HSE06 predicts that Ti-site Ru (Ru(Ti)) in tetragonal SrTiO3 [I4/mcm, #140] (charge +1, spin 3/2, about C1 symmetry, nucleus: Ti with 6 O at 1.87 to 2.04 Å, 3.93 Å from the atom with the most spin, mean of 3 alike) (remark: hardly checked against measurements for such a metal; some of the distortion may be the host's own) has a smallest-magnitude principal value of the ⁴⁷Ti hyperfine tensor of 0.49 MHz, a ⁴⁷Ti principal hyperfine coupling constant (intermediate in magnitude) of 0.54 MHz, a ⁴⁷Ti hyperfine matrix eigenvalue with the largest absolute value of 0.56 MHz and a core-polarization (CP) term of the ⁴⁷Ti contact hyperfine interaction of 0.01 MHz.